{"compound": "clean Si(001)-2×1 with a single Ge atom at the nearest non-bonded equivalent surface site", "system": "reaction GeH4(g) → GeH3* + H* (dissociative adsorption) at the two atoms of one dimer (bare Si and bare Si), 2.36 nm² supercell", "method": "transition-state theory on rev-vdW-DF2//r2SCAN+rVV10", "remark": "r2SCAN+rVV10 missed its lab check on barriers", "log10 k_ads→TS (k in s⁻¹) at 800 °C": 10.4, "log10 k_ads→TS (k in s⁻¹) at 1000 °C": 10.7}
{"compound": "gas-phase ion-pair dissociation e⁻ + FeI2(CO)3 → FeI(CO)3⁺ + I⁻ + e⁻", "method": "ωB97M-V//ωB97X-D3(BJ)", "remark": "not checked against measurements; a ground state's spin is unsure", "0 K thermochemical threshold energy [eV]": 6.22}
{"compound": "Cl_O in amorphous In-Ga-Zn-O (In:Ga:Zn = 1:1:4)", "system": "originally four-coordinate O site, 1.84 Å to Ga, 1.99 Å to Zn, 2.18 Å to In, 2.25 Å to Zn, Fermi level at the bottom of the conduction band, ½Cl2 and ½O2 as references", "method": "HISS", "remark": "a learned potential made the glass; not checked against measurements; one site in one model", "E^f (q = +1) [eV]": 2.47, "E^f (q = -1) [eV]": 2.76}
{"compound": "nitrogen vacancy in a TiN(001)/a-HfO2/TiN(001) electrode stack", "system": "electrode site coordinated to 6 Ti, 4.2 Å in from interface 1, density per area 8.6×10¹³ cm⁻²", "method": "r²SCAN", "remark": "one site in one model; not checked against measurements", "formation energy with E_F at the electrode Fermi level, relative to N2 molecules [eV]": 2.94}
{"compound": "O-transfer step from adsorbed COOH to the Rh(211) surface, COOH* → COH* + O*", "method": "rev-vdW-DF2", "remark": "this method missed its lab check", "E_a from the adsorbed reactant [eV]": 1.35}
{"compound": "the aqueous cleavage of the B-O bond of B(OH)2-OB(OH)2 (a cluster model of B2O3) by OH⁻", "system": "3 further explicit waters, etchant at 1 mol/L, associative path", "method": "ωB97M-V/SMD//B3LYP-D4", "remark": "this method missed its lab check", "activation free energy at 25 °C (largest rise from the reactants or any earlier minimum) [kJ mol⁻¹]": 43.5, "log₁₀(k_TST/s⁻¹) per bond (25 °C, [etchant] = 1 M)": 5.2}
{"compound": "gaseous InMe3(thf)", "system": "name: trimethyl(tetrahydrofuran)indium", "method": "ωB97M-V without VV10//ωB97X-D3(BJ)", "remark": "not checked against measurements", "mean static electronic polarisability [Å³]": 19.0}
{"compound": "NiCl2(10-14)", "system": "ligand transfer Cl* + Zn(C2H5)2 → C2H5* + ZnCl(C2H5), which hands C2H5 to a top Ni atom (originally bonded to 5 Cl), 1.44 nm² cell", "method": "HSE06-D3(BJ)//r2SCAN+rVV10", "remark": "r2SCAN+rVV10 missed its lab check on barriers; a lower path may exist; a spin crossing wasn't calculated; its electronic state is in doubt; the saddle may be that of another motion", "E_a from the adsorbed state [eV]": 1.85, "TS energy relative to separated reactants [eV]": 1.03, "E_a,rev (from an intermediate) [eV]": 0.61, "maximum energy climb along the path through desorption, from any state to a later one [eV]": 2.18}
{"compound": "a-Al2O3 with an OH site density of 7.2 sites/nm²", "system": "reaction [C6H6N]* + Mo(MeCp)(CO)2(NO) → [C6H6N]Mo(MeCp)(CO)(NO)* + CO (Mo(MeCp)(CO)2(NO) = dicarbonyl(methylcyclopentadienyl)(nitrosyl)molybdenum) at a full inhibitor layer of aniline (bound by aniline + OH* → C6H6N* + H2O; 4.5 per nm²), 1.11 nm² slab cell, gas phase at 10 Pa", "method": "transition-state theory on rev-vdW-DF2//r2SCAN+rVV10", "remark": "not checked against measurements; from a constrained structure, not a true saddle; one patch of a glass that a learned potential made; the final products' energy is unknown; the slab has a lower form; with estimated vibrations", "log10 of the net turnover frequency in s⁻¹ at 150 °C, neglecting competing reactions": -55.9, "log10 of the net turnover frequency in s⁻¹ at 250 °C, neglecting competing reactions": -45.7, "log10 of the net turnover frequency in s⁻¹ at 350 °C, neglecting competing reactions": -38.8}
{"compound": "CH3 on Ir(111)", "method": "detailed balance with unit sticking on optB88-vdW//rev-vdW-DF2", "remark": "the same calculation in rev-vdW-DF2 missed its lab check on binding energies", "log₁₀ of the desorption rate coefficient in s⁻¹ at 200 °C": -6.3, "log₁₀ of the desorption rate coefficient in s⁻¹ at 300 °C": -2.5, "log₁₀ of the desorption rate coefficient in s⁻¹ at 400 °C": 0.1}
{"compound": "an O vacancy in amorphous In-Zn oxide (In:Zn = 1:5)", "system": "150-atom sample no. 5", "method": "DD-PBE0", "remark": "a learned potential made the glass; not checked against measurements", "energy separation E_C − E_T for the +2/0 transition between the lowest-energy sites of the two charge states [eV]": 0.25}
{"compound": "nickel monoaluminide", "space_group": "#221", "system": "under isotropic tensile stress", "method": "RPBE", "hydrostatic stress σ_h (tension positive) at 0.8% average linear strain [GPa]": 3.39, "hydrostatic stress σ_h (tension positive) at 2% average linear strain [GPa]": 7.80, "hydrostatic stress σ_h (tension positive) at 4% average linear strain [GPa]": 13.6, "hydrostatic stress σ_h (tension positive) at 6% average linear strain [GPa]": 17.8, "hydrostatic stress σ_h (tension positive) at 8% average linear strain [GPa]": 20.7}